When adsorbed AlHCl2 on W(110) is calculated with rev-vdW-DF2, the shortest bond from adsorbate Al to surface W is 2.66 Å, the shortest bond from adsorbate Cl to surface W is 2.60 Å, the shortest bond from adsorbate H to surface W is 1.84 Å, the longest Al-Cl bond length within the adsorbate is 2.44 Å and the Al-H bond length within the adsorbate is 1.80 Å.

When AlMe3 adsorbed on bare WC(0001), ending in W (coverage 1.14 × 10¹⁴ cm⁻², molecular state) is calculated with rev-vdW-DF2 (remark: at best metastable, as a reacted form is lower in r2SCAN+rVV10), the shortest bond from adsorbate Al to surface W is 2.73 Å.